## Ta₂VN₃ (space group P6̄, No. 174), -0.8% uniaxial strain along [1-100]
PET-OMAD-S (machine-learned potential) results
V/N: 10 Å^3/atom